Simulation summary

GGA-PBEsol gives perovskite PbTiO3 ((111) film at -2% biaxial strain, space group P1, pseudocubic axes a ≤ b ≤ c) (remark: the same calculation in PBEsol on the r2SCAN+rVV10 structure missed its lab check; functionals give different space groups) an ε_∞,aa of 7.70, a clamped-ion permittivity along the b axis of 7.50 and an electronic (ion-clamped) permittivity along c of 7.43.

GGA-PBEsol predicts that perovskite-phase BaTiO₃ with 1 magnesium and 1 tungsten co-substituted for titanium in every 8 formula units (lowest arrangement found, stress-free, space group Cm, pseudocubic axes a ≤ b ≤ c) (remark: the same calculation in PBEsol on the r2SCAN+rVV10 structure missed its lab check) has an ε_∞,aa of 5.74, a clamped-ion permittivity along the b axis of 5.74 and an electronic (ion-clamped) permittivity along c of 5.64.

LDA predicts that perovskite-type BaZrO₃ with 2 In on the Zr sublattice and 1 vacancy on the O sublattice per 8 formula units (lowest arrangement found, stress-free, space group Pmm2, pseudocubic axes a ≤ b ≤ c) (remark: the same calculation in PBEsol on the r2SCAN+rVV10 structure missed its lab check) has an ε_∞,aa of 4.87, a clamped-ion permittivity along the b axis of 4.71 and an electronic (ion-clamped) permittivity along c of 4.93.

PBEsol on r2SCAN+rVV10 geometries predicts that a rutile cell of 12 TiO₂ formula units with 1 Ti replaced with Sr and 1 O atom removed (lowest arrangement found, stress-free, space group P1, the ideal rutile cell's axes a ≤ b) (remark: this method missed its lab check; the rutile cell is probably only metastable; the rutile cell is partly reconstructed; the rutile cell can't hold a distortion that may lower it) has an ε_∞,aa of 6.19, a clamped-ion permittivity along the b axis of 6.35 and an electronic (ion-clamped) permittivity along c of 6.71.

LDA predicts that Ruddlesden-Popper-type Ba₄Ti₃O₁₀ (stress-free, space group Fmm2, the ideal Ruddlesden-Popper cell's axes a ≤ b) (remark: the same calculation in PBEsol on the r2SCAN+rVV10 structure missed its lab check) has an ε_∞,aa of 5.87, a clamped-ion permittivity along the b axis of 5.87 and an electronic (ion-clamped) permittivity along c of 5.75.

PBEsol on r2SCAN+rVV10 geometries gives perovskite KTaO3 ((110) film at -2% biaxial strain, space group Cmmm, pseudocubic axes a ≤ b) (remark: this method missed its lab check) an ε_∞,aa of 5.45, a clamped-ion permittivity along the b axis of 5.45 and an electronic (ion-clamped) permittivity along c of 5.38.

LDA predicts that perovskite BaTiO3 with 1 K for Ba and 1 Ta for Ti in 8 formula units (one quasi-random cell, stress-free, space group Cm, pseudocubic axes a ≤ b ≤ c) (remark: the same calculation in PBEsol on the r2SCAN+rVV10 structure missed its lab check) has an ε_∞,aa of 6.06, a clamped-ion permittivity along the b axis of 6.06 and an electronic (ion-clamped) permittivity along c of 6.05.

GGA-PBEsol gives (In, F) co-doped anatase TiO₂ (1 In_Ti + 1 F_O in 16 f.u.) (lowest arrangement found, stress-free, space group Pmm2, the ideal anatase cell's axes a ≤ b) (remark: the same calculation in PBEsol on the r2SCAN+rVV10 structure missed its lab check) an ε_∞,aa of 6.31, a clamped-ion permittivity along the b axis of 6.58 and an electronic (ion-clamped) permittivity along c of 6.00.

LDA predicts that perovskite BaZrO3 with 1 Mg for Zr and 1 W for Zr in 8 formula units (lowest arrangement found, stress-free, space group C2/m, pseudocubic axes a ≤ b ≤ c) (remark: the same calculation in PBEsol on the r2SCAN+rVV10 structure missed its lab check) has an ε_∞,aa of 4.96, a clamped-ion permittivity along the b axis of 4.96 and an electronic (ion-clamped) permittivity along c of 4.94.

PBEsol on r2SCAN+rVV10 geometries gives perovskite-phase BaZrO₃ with 1 yttrium and 1 niobium co-substituted for zirconium in every 8 formula units (lowest arrangement found, stress-free, space group P4/m, pseudocubic axes a ≤ b ≤ c) (remark: this method missed its lab check) an ε_∞,aa of 4.94, a clamped-ion permittivity along the b axis of 4.94 and an electronic (ion-clamped) permittivity along c of 4.97.

PBEsol on r2SCAN+rVV10 geometries gives perovskite SrTiO3 with 4 Ba for Sr in 8 formula units (one quasi-random cell, (111) film clamped to the lattice of SrRuO3, space group Cc, pseudocubic axes a ≤ b ≤ c) (remark: this method missed its lab check; for one orientation of the dopants) an ε_∞,aa of 6.23, a clamped-ion permittivity along the b axis of 6.23 and an electronic (ion-clamped) permittivity along c of 6.23.

PBEsol on r2SCAN+rVV10 geometries predicts that rock-salt MgO with 2 Al in place of Mg and 2 N in place of O in a 16 f.u. cell (lowest arrangement found, stress-free, space group Fmmm, pseudocubic axes a ≤ b ≤ c) (remark: this method missed its lab check) has an ε_∞,aa of 3.42, a clamped-ion permittivity along the b axis of 3.42 and an electronic (ion-clamped) permittivity along c of 3.38.

PBEsol on r2SCAN+rVV10 geometries predicts that an anatase TiO₂/ZrO₂ (001) superlattice (2 and 1 cation planes in turn, stress-free, space group C2/c, the ideal anatase cell's axes a ≤ b) (remark: this method missed its lab check) has an ε_∞,aa of 5.76, a clamped-ion permittivity along the b axis of 5.76 and an electronic (ion-clamped) permittivity along c of 5.34.

PBEsol on r2SCAN+rVV10 geometries predicts that anatase TiO2 with 4 V for Ti and 1 Ti vacancy in 12 formula units (lowest arrangement found, stress-free, space group P1, the ideal anatase cell's axes a ≤ b) (remark: this method missed its lab check) has an ε_∞,aa of 6.93, a clamped-ion permittivity along the b axis of 6.76 and an electronic (ion-clamped) permittivity along c of 6.27.

PBEsol on r2SCAN+rVV10 geometries predicts that perovskite-type BaZrO₃ with 1 Ca on the Zr sublattice and 1 vacancy on the O sublattice per 8 formula units (lowest arrangement found, stress-free, space group Pm, pseudocubic axes a ≤ b ≤ c) (remark: this method missed its lab check) has an ε_∞,aa of 4.75, a clamped-ion permittivity along the b axis of 4.73 and an electronic (ion-clamped) permittivity along c of 4.77.

PBEsol on r2SCAN+rVV10 geometries gives a (001)-oriented rock-salt MgO/ZnO superlattice (2 and 2 cation planes in turn, stress-free, space group P4/nmm, pseudocubic axes a ≤ b) (remark: this method missed its lab check) an ε_∞,aa of 4.21, a clamped-ion permittivity along the b axis of 4.21 and an electronic (ion-clamped) permittivity along c of 4.01.